[GGA-PBEsol] ScInAl2N4 (I-4), -2.4% uniaxial strain along [001]: avg. transverse strain εT = 0.947 %
[GGA-PBEsol] AlTlMg2Br8 (Cmmm): effective mass of electrons = 0.49 m₀
[GGA-PBE] Hf3ZrO8 (C222): effective mass of electrons = 0.65 m₀
[GFN1-xTB (tight binding)] SiGe (P3m1): elastic stiffness c33 = 153.1 GPa, elastic stiffness c44 = 29.43 GPa, Poisson's ratio from the Hill-averaged bulk and shear moduli = 0.289, empirical Vickers hardness estimate = 5.707 GPa, longitudinal wave speed cL in a polycrystal = 5.935 km/s, polycrystalline transverse sound velocity = 3.231 km/s
[LDA] Na2Cs3Cl5 (P4/mmm): average volume per atom = 26.8 Å^3/atom
[r²SCAN] MgCuO2 (P-6m2): near-Fermi-level density of states (DOS, window half-width ≈ 0.2 eV) = 0.434 states/eV per atom, ⟨vF⟩ = 3.006 10⁵ m/s
[GGA-PBE] LiHV2O6 (R3) (remark: doubtful: it includes the strain energy of another functional's geometry): heat of formation = -1.86 eV per atom
[GGA-PBEsol] Co4Na4PAs3 (Pmm2): heat of formation = -0.38 eV per atom
[LDA] Ga12Th (Fm-3m): near-Fermi-level density of states (DOS, window half-width ≈ 0.4 eV) = 0.407 states/eV per atom
[PET-MAD-S 1.6 (machine-learned potential)] TiSnS4 (Imma), +1% uniaxial strain along [001]: average volume per atom = 21.9 Å^3/atom
[GGA-PBEsol] H2CdSnO4 (Pm) (remark: doubtful): calculated electronic band gap = 1.06 eV
[SevenNet-l3i5 (machine-learned potential)] Hf2CN (P2/m): energy relative to the Pm ordering = 0.669 meV/atom
[GLLB-SC] Ga6Al2Te3Se3S2 (Pm): reciprocal of the direction-averaged inverse hole effective mass = 0.416 m₀
[MACE-MPA-0 (machine-learned potential)] SnPd (Pnma), +0.5% (010) biaxial strain: E_strain = 0.140 meV/atom, average in-plane stress (tensile positive) = 0.224 GPa
[rev-vdW-DF2] LiH (Fm-3m), -1% (001) biaxial strain: E_strain = 0.705 meV/atom, average in-plane stress (tensile positive) = -0.967 GPa
[GGA-PBEsol] W2NbZrN4 (Pmm2), -1.5% (001) biaxial strain: near-Fermi-level density of states (DOS, window half-width ≈ 0.2 eV) = 0.247 states/eV per atom, E_strain = 10.35 meV/atom, average in-plane stress (tensile positive) = -10.64 GPa